When phosphorus on the oxygen site (PO) in rock-salt BaO (1 out of 16) is calculated with r²SCAN, the substitution energy is 5.6 eV.